With r2SCAN with HSE06 band edges, we obtain for Li on Mg's site in Mg4HgS5 (space group R3m) (site 3a at 0 0 0) a number of unpaired electrons in the 0 charge state of 1 and a number of unpaired electrons in the -1 charge state of 0.00.